According to r²SCAN+rVV10, monoclinic Lu2LaNaO5 in Cm, #8 has a formation enthalpy of -3.4 eV/atom.
At the PBE level, tetragonal Al3Co in P4_2/mnm, #136 shows a formation enthalpy of -0.4 eV/atom. Experimentally, Al3Co (phase not stated) has a formation enthalpy of -36.4 kcal/mol (298 K).